Simulation summary

[finite-field PBEsol] Si(100)-(2×1), with one H on each dimer atom, those unreacted Si-H bonds that were held in place (5 per cell) around the step Si-H* + Si(nPr)Cl3 → Si-Si(nPr)Cl2* + HCl, 1.2 nm² cell (remark: not checked against measurements; each bond is taken as a local mode): integrated molar absorption coefficient summed over their IR stretching bands (before the step, field normal to the surface) = 68 km/mol